DFT results

At the harmonic transition-state theory on r2SCAN+rVV10//rev-vdW-DF2 level, the elementary step Ti(C2H5)(CH3)Cl2* → Ti(C2H4)(CH3)Cl2* + H* on the Al-terminated (110) surface of γ-TiAl (remark: the same calculation in rev-vdW-DF2 missed its lab check on barriers; the slab's lower magnetic state isn't used; further bonds break past the saddle) shows a log10 of the forward rate constant in s⁻¹ (200 °C) of 3.0, a log10 of the forward rate constant in s⁻¹ (300 °C) of 4.8, a log10 of the forward rate constant in s⁻¹ (400 °C) of 6.0 and a log10 of the backward rate constant in s⁻¹ (300 °C, per site at unit coverages) of 4.7.
According to harmonic transition-state theory on rev-vdW-DF2, breakdown of CH3N(C)CH3 already adsorbed on Al/Ni-terminated NiAl(110) into N(CH3)2* and adsorbed C (remark: this method missed its lab check on barriers) has a log10 of the forward rate constant in s⁻¹ (200 °C) of 2.4, a log10 of the forward rate constant in s⁻¹ (300 °C) of 4.0, a log10 of the forward rate constant in s⁻¹ (400 °C) of 5.2 and a log10 of the backward rate constant in s⁻¹ (300 °C, per site at unit coverages) of 7.2.
According to harmonic transition-state theory on optB88-vdW//rev-vdW-DF2, CH2OH* → HCHO* + H* on Ir(111) (remark: the same calculation in rev-vdW-DF2 missed its lab check on barriers) has a log10 of the forward rate constant in s⁻¹ (200 °C) of 6.8, a log10 of the forward rate constant in s⁻¹ (300 °C) of 7.8, a log10 of the forward rate constant in s⁻¹ (400 °C) of 8.6 and a log10 of the backward rate constant in s⁻¹ (300 °C, per site at unit coverages) of 7.1.
At the harmonic transition-state theory on r2SCAN+rVV10//rev-vdW-DF2 level, the reaction SiH3SiHSiH3* → SiH3SiH* + SiH3* on Si-terminated MnP-type RhSi(011) (axes b < a < c) (remark: the same calculation in rev-vdW-DF2 missed its lab check on barriers; an adsorbate has partly split) shows a log10 of the forward rate constant in s⁻¹ (200 °C) of 7.6, a log10 of the forward rate constant in s⁻¹ (300 °C) of 8.7 and a log10 of the forward rate constant in s⁻¹ (400 °C) of 9.4.
At the harmonic transition-state theory on optB88-vdW//rev-vdW-DF2 level, surface decomposition of TiF4* to TiF3* + F* on the Si termination of TiSi2(111) in the C54 phase (remark: the same calculation in rev-vdW-DF2 missed its lab check on barriers; an earlier saddle may be higher) shows a log10 of the forward rate constant in s⁻¹ (200 °C) of 10.4, a log10 of the forward rate constant in s⁻¹ (300 °C) of 10.5, a log10 of the forward rate constant in s⁻¹ (400 °C) of 10.7, a log10 of the backward rate constant in s⁻¹ (300 °C, per site at unit coverages) of 9.3 and a log10 of the reaction probability per collision from the gas (300 °C) of -2.0.
At the harmonic transition-state theory on optB88-vdW//rev-vdW-DF2 level, Al(C2H5)3* → Al(C2H5)2* + C2H5* on Al-terminated θ-CuAl2(001) with 8.2 preadsorbed Cl atoms per nm² (lateral cell area: 1.46 nm²) (remark: the same calculation in rev-vdW-DF2 missed its lab check on clean surfaces' barriers; the surface itself rearranges; may be too fast, as any rise to the separated fragments isn't counted) shows a log10 of the forward rate constant in s⁻¹ (200 °C) of 6.8, a log10 of the forward rate constant in s⁻¹ (300 °C) of 7.6 and a log10 of the forward rate constant in s⁻¹ (400 °C) of 8.2.
According to harmonic transition-state theory on RPBE//rev-vdW-DF2, the reaction Ru(dmbd)(CO)3* → Ru(CH3C(CH)C(CH2)CH3)(CO)3* + H* on Ru(0001) precovered with 10.1 H per nm² (1.59 nm² cell, dmbd: 2,3-dimethylbutadiene) (remark: the search may have missed a lower arrangement of the layer; may be too fast, as any rise to the separated fragments isn't counted) has a log10 of the forward rate constant in s⁻¹ (200 °C) of 7.8, a log10 of the forward rate constant in s⁻¹ (300 °C) of 8.8, a log10 of the forward rate constant in s⁻¹ (400 °C) of 9.5 and a log10 of the reaction probability per collision from the gas (300 °C, if the layer doesn't block it) of -9.1.
At the harmonic transition-state theory on optB88-vdW//rev-vdW-DF2 level, the bond scission of adsorbed CH3CH that gives CH3* and CH* on Si-terminated WSi2(112) with the tetragonal crystal structure (remark: the same calculation in rev-vdW-DF2 missed its lab check on barriers; the surface itself rearranges) shows a log10 of the forward rate constant in s⁻¹ (200 °C) of -5.9, a log10 of the forward rate constant in s⁻¹ (300 °C) of -2.6, a log10 of the forward rate constant in s⁻¹ (400 °C) of -0.2 and a log10 of the backward rate constant in s⁻¹ (300 °C, per site at unit coverages) of -10.7.
At the harmonic transition-state theory on r2SCAN+rVV10//rev-vdW-DF2 level, the elementary step MoO2(CH3)Cl* + H* → MoO2Cl* + CH4* on Mo(110) (remark: the same calculation in rev-vdW-DF2 missed its lab check on barriers; the saddle is only one stage's, and another may be higher; DFT didn't follow the whole path) shows a log10 of the forward rate constant in s⁻¹ (200 °C, per site at unit coverages) of 1.4, a log10 of the forward rate constant in s⁻¹ (300 °C, per site at unit coverages) of 3.6, a log10 of the forward rate constant in s⁻¹ (400 °C, per site at unit coverages) of 5.1 and a log10 of the backward rate constant in s⁻¹ (300 °C, per site at unit coverages) of 5.7.
According to harmonic transition-state theory on optB88-vdW//rev-vdW-DF2, the reaction OCHNCHC(O)O* → OCHNCHCO* + O* on Cu(111) (remark: the same calculation in rev-vdW-DF2 missed its lab check on barriers) has a log10 of the forward rate constant in s⁻¹ (200 °C) of 4.1, a log10 of the forward rate constant in s⁻¹ (300 °C) of 5.7, a log10 of the forward rate constant in s⁻¹ (400 °C) of 6.9 and a log10 of the backward rate constant in s⁻¹ (300 °C, per site at unit coverages) of 11.1.
At the harmonic transition-state theory on optB88-vdW//rev-vdW-DF2 level, the reaction Ti(NH2)F* → Ti(NH2)* + F* on N/Ti-terminated TiN(100) (remark: the same calculation in rev-vdW-DF2 missed its lab check on barriers) shows a log10 of the forward rate constant in s⁻¹ (200 °C) of -6.1, a log10 of the forward rate constant in s⁻¹ (300 °C) of -2.6, a log10 of the forward rate constant in s⁻¹ (400 °C) of -0.1 and a log10 of the backward rate constant in s⁻¹ (300 °C, per site at unit coverages) of 10.9.
According to harmonic transition-state theory on rev-vdW-DF2, the reaction NH2* → NH* + H* on Si-terminated ZrSi2(021) (axes c < a < b) (remark: this method missed its lab check on barriers) has a log10 of the forward rate constant in s⁻¹ (200 °C) of 1.3, a log10 of the forward rate constant in s⁻¹ (300 °C) of 3.3, a log10 of the forward rate constant in s⁻¹ (400 °C) of 4.8 and a log10 of the backward rate constant in s⁻¹ (300 °C, per site at unit coverages) of 1.5.